First-principles data

a-HfO$_{2}$ with 6.7 F/nm², reaction [C4H9S]* + Ru(tmm)(CO)3 → [C4H9S]Ru(tmm)(CO)2* + CO (Ru(tmm)(CO)3 = tricarbonyl(trimethylenemethane)ruthenium) at a full inhibitor layer of butanethiol (bound by BuSH + F* → C4H9S* + HF; 4.2 per nm²), less one molecule per cell,, 1.19 nm² supercell, gas pressure 10 Pa | transition-state theory on optB88-vdW//r²SCAN+rVV10 (remark: not checked against measurements; an unconfirmed saddle; one patch of a glass that a learned potential made; the slab has a lower form; with estimated vibrations) | log10 of the rate constant from the adsorbed state in s⁻¹ at 250 °C -5.3